H-Si(100) surface (2×1, 1 H on each dimer atom), etch step (*O)2(*SiH)SiF + HF(g) + H2O(g) → (*O)(*SiH)SiF2 + *OH + H2O(g) (HF breaking the Si-O back bond, with H2O as the proton's relay; O inserted in two of its back bonds), 1.18 nm² cell | r2SCAN+rVV10 (remark: its k-points omit Γ, so the gap may be too wide) | HOMO level of the slab before the etch step (E_vac = 0): -5.54 eV | energy of the lowest unoccupied state of the initial slab, referenced to vacuum: -3.76 eV | E_HOMO of the reacted slab (E_vac = 0, any gas product removed): -5.47 eV | slab LUMO energy vs. vacuum after reaction, with any gas-phase product removed: -3.62 eV
a-SiO₂ (4.1 OH/nm²), inhibitor layer of acetic acid (bound by AcOH + OH* → C2H3O2* + H2O), 1.45 nm² cell, 0.7 molecules per nm² | r2SCAN+rVV10 (remark: one patch of a glass that a learned potential made; the slab has a lower form) | highest occupied state of the slab referenced to the vacuum level: -7.91 eV | E_LUMO of the slab relative to E_vac: -1.93 eV